First-principles data

Compound & Case & Functional & Remark & Infrared intensity (per cell, field normal to the surface) [km/mol] \\
\hline
hydroxylated (101) face of α-cristobalite SiO$_2$ with 4.9 OH nm⁻² present as single silanols & band of the bend of OH bonded to Si (the lower in wavenumber of 2 such; one mode per cell) at the reacting site before the step O-Ru(EtCp)* + N2H4 → O-Ru(NHNH2)* + EtCpH (earlier: Ru(EtCp)(dmpd) binds at O-H and loses dmpd as Hdmpd; dmpd = 2,4-dimethylpentadienyl), computational cell 1.6 nm² in area & r2SCAN+rVV10 & not checked against measurements & 1.8 \\